Task: estimate the r2SCAN+rVV10 result for Sn4TeS3 (Pm).
Answer: volume 27 Å³ per atom